Computed values

* amorphous indium gallium zinc oxide with an atomic ratio of In:Ga:Zn = 2:2:1, O atom (bonded to 2 In, 1 Ga and 1 Zn at 1.90 to 2.36 Å), defect-free quenched configuration #3: HSE06 on r2SCAN geometries (remark: such values missed their lab check; a learned potential made the glass) oxygen-17 quadrupolar coupling C_Q -1.79 MHz